First-principles data

Calculations on a two-dimensional crystal of mackinawite (FeS) (3-layer-thick film) with r²SCAN+rVV10 (remark: doubtful) yield an E_vac − EF of 5.00 eV.
Calculations on a (110) slab of YLuN2 (P4/mmm) (9.5 Å thick film) with LDA yield an E_vac − EF of 3.40 eV.